{"formula": "Nb₂Ir₂InBi", "sg": "I4̄2d, No. 122", "xc": "r2SCAN", "electron eff. mass (ab plane) [m_0]": 0.29, "electron effective mass m_e* along the c direction [m_0]": 0.53}
{"formula": "KNaFe₂Br₈", "sg": "P3̄, No. 147", "xc": "r2SCAN+U+rVV10", "maximum sphere-projected spin moment [μB]": 3.89}